{"formula": "N_O in amorphous In-Ga-Zn-O (In:Ga:Zn = 5:1:6)", "case": "charge +1, as N bonded to an O, with O bonded to Zn at 1.95 Å, Zn at 2.07 Å, and N bonded to Ga at 1.90 Å, Zn at 1.93 Å, In at 2.23 Å", "xc": "r2SCAN", "remark": "a learned potential made the glass", "O-N bond length [Å]": 1.488, "highest local vibrational mode frequency of the defect (harmonic, frozen host) [cm^-1]": 822, "Bader partial charge on that oxygen [e]": -0.86, "Bader partial charge on that nitrogen [e]": -0.89}